Simulation summary

Calculations on Ni5AlSe in No. 123 with r²SCAN yield an E_f of -0.3 eV per atom.